BiPb3O6 in R-3, rhombohedral | SevenNet-l3i5 (machine-learned potential) | E_f: -0.98 eV atom⁻¹
C6H10ClNO2 in P-1, triclinic | vdW-DF2 (remark: doubtful: it includes the strain energy of another functional's geometry) | E_f: -0.38 eV atom⁻¹